r2SCAN with HSE06 band edges gives Li at the Be position (LiBe) in BeZnSn2As4 in I-4 (in the growth that favours it most) a midgap formation energy of 0.33 eV.
r2SCAN predicts that the SrCu2Ga5(100) surface in Immm (top layer SrCu2Ga5, then SrCu2Ga5) has a surface energy of 0.85 J m⁻².
r2SCAN with HSE06 band edges predicts that Ce on Ba's site in BaSiN2 in Cmce (in the growth that favours it most) has a formation energy in the +2 charge state with the Fermi level at the valence band maximum of -1.86 eV, a formation energy in the +1 charge state with the Fermi level at the valence band maximum of -1.50 eV, a formation energy in the 0 charge state with the Fermi level at the valence band maximum of 1.49 eV, a formation energy in the -1 charge state with the Fermi level at the valence band maximum of 5.09 eV and a formation energy in the -2 charge state with the Fermi level at the valence band maximum of 9.57 eV.
HSE06 predicts that F at the O position complexed with N at the O position (FO–NO) in α-aluminum oxide in R-3c has a (0/2−) defect level above the top of the valence band of 7.92 eV and a (0/2−) defect level below the bottom of the conduction band of 0.19 eV.
r2SCAN predicts that the (001) surface of Ga7BN8 in Cm (ending in GaBN2 over Ga2N2, from the bulk band edges) has an EA of 3.62 eV.
r2SCAN gives the V7Al45(001) surface in C2/m (top layer half a plane of Al, then Al and Al) a scalar surface stress ½ Tr f (positive if tensile) of 2.0 N/m.
r2SCAN+rVV10 gives the Ba2ZnAsN(100) surface in P21/m (top layer BaN, then Ba) a scalar surface stress ½ Tr f (positive if tensile) of 1.3 N/m.
r2SCAN+rVV10 predicts that the LaPdSb2(101) surface in P4/nmm (top layer Sb, then PdSb) has a scalar surface stress ½ Tr f (positive if tensile) of 0.9 N/m.
r2SCAN gives the SrCu2S2(001) surface in Pnma (top layer SrS, then Cu, from the bulk band edges) an ionization energy of 3.06 eV.
r2SCAN+rVV10 gives a neutral Cr monovacancy (VCr) in PdCr2Te4 in Fd-3m (Cr-rich) a formation enthalpy of 2.26 eV.
r2SCAN predicts that the orthorhombic barium metaniobate(110) surface in C2221 (top layer 2 O, then Ba) has a surface energy of 1.15 J m⁻².
r2SCAN with HSE06 band edges predicts that Be at the B position (BeB) in CaGaO(BO3) in Ccc2 (in the growth that favours it most) has a formation energy in the +2 charge state with the Fermi level at the valence band maximum of 0.41 eV, a formation energy in the +1 charge state with the Fermi level at the valence band maximum of 1.24 eV, a formation energy in the 0 charge state with the Fermi level at the valence band maximum of 2.68 eV and a formation energy in the -1 charge state with the Fermi level at the valence band maximum of 4.35 eV.
HSE06 predicts that the (11-20) surface of Ba3Co(CN)3 in P63/m (ending in N over Ba, CN and Ba, from the bulk band edges) has an ionization energy of 2.04 eV.
r2SCAN with HSE06 band edges predicts that an O interstitial (O_i) in Ca5Ge3O11 in P-1 has an unpaired-electron count n_unp at a net charge of +1 of 1, an unpaired-electron count n_unp at a net charge of 0 of 0.00, an unpaired-electron count n_unp at a net charge of -1 of 1 and an unpaired-electron count n_unp at a net charge of -2 of 0.00.
r2SCAN+rVV10 with HSE06 band edges gives Co at the Mg position (CoMg) in zincblende magnesium selenide (remark: further charges may be stable) a FWHM at 300 K of the luminescence from electron capture by a centre of charge +1 of 0.34 eV.
r2SCAN predicts that a neutral Pt monovacancy (VPt) in Fe3C-type Pt3Si (site 8d at 0.18 0.05 0.69, Pt-rich) has a formation energy before relaxation of 1.12 eV and a variation of the total magnetic moment of 0.0 μB.
r2SCAN+rVV10 predicts that Au2(SeO3)2(SeO4) in Cmc21 has a minimum selenium–oxygen bond distance d_min of 1.61 angstrom and a minimum gold–oxygen bond distance d_min of 1.98 angstrom.
HSE06 predicts that a randomly substituted solid solution of Hf0.9Zr0.1Se3 in P21/m has a calculated energy band gap of 0.96 eV.
r2SCAN+rVV10 with HSE06 band edges predicts that an O monovacancy (VO) in tin(II) monofluorophosphate in P21/c (site 4e at 0.24 0.58 0.98, in the growth that favours it most) (remark: further charges may be stable) has a midgap formation energy of 1.19 eV.
r2SCAN with HSE06 band edges predicts that a B monovacancy (VB) in SrMgB2O5 in P21/c (site 4e at 0.18 0.09 0.43, in the growth that favours it most) has a formation energy in the +2 charge state with the Fermi level at the valence band maximum of 1.81 eV, a formation energy in the +1 charge state with the Fermi level at the valence band maximum of 2.31 eV, a formation energy in the 0 charge state with the Fermi level at the valence band maximum of 4.05 eV, a formation energy in the -1 charge state with the Fermi level at the valence band maximum of 6.65 eV, a formation energy in the -2 charge state with the Fermi level at the valence band maximum of 10.35 eV and a formation energy in the -3 charge state with the Fermi level at the valence band maximum of 14.15 eV.
r2SCAN+rVV10 gives Ba2NiGe in R3m a single-layer thickness (outermost atoms, center to center) of 4.04 angstrom, a monolayer strain on release from the crystal of 1.8 %, a stacking period per layer in the parent crystal of 8.83 angstrom and a shortest interatomic distance between layers of 5.20 angstrom.
r2SCAN gives the BaBiBS4(001) surface in C2/m (top layer 2 S, then B) a surface energy of 0.16 J m⁻².
r2SCAN+rVV10 predicts that the GeSi2As3(20-1) surface in C2/m (top layer As, then 2 As, from the bulk band edges) has an EA of 4.10 eV.
r2SCAN gives the rock-salt thulium arsenide(110) surface in Fm-3m (top layer half a plane of TmAs, then TmAs) a change in distance of the outermost Tm atoms from the slab midplane on relaxation of -0.26 angstrom and a change in distance of the outermost As atoms from the slab midplane on relaxation of 0.01 angstrom.